crystal & system & method & remark & result \\
\hline
O-site N with added F close to the a-SiO$_{2}$/a-InGaZnO$_{4}$ interface & a-InGaZnO$_{4}$ side of interface 1, d = 6.5 Å & r2SCAN & one site in one model; a metastable level in HSE06; the glass itself may hold the carrier; includes a wider rearrangement of the stack; an unsure charge correction; its depth differs with its charge; the same calculation in HSE06 missed its lab check & transition level above valence band of amorphous InGaZnO4 (+2/+1) 0.88 eV \\
C_O point defect close to the interface of amorphous Al$_{2}$O$_{3}$ on amorphous InGaZnO$_{4}$ & a-InGaZnO$_{4}$ side of interface 1, d = 6.9 Å & r2SCAN & one site in one model; one charge is only metastable; includes a wider rearrangement of the stack; an unsure charge correction; the same calculation in HSE06 missed its lab check & transition level above valence band of amorphous InGaZnO4 (+6/+5) 3.58 eV \\